Computed values

When ordered PbTe₀.₇₅S₀.₂₅ (Pm3̄m, #221) is calculated with PW91 (remark: doubtful: the cell and its end members may not have kept one structure), the mixing energy relative to PbTe and PbS in the Fm3̄m structure is 55.95 meV atom⁻¹.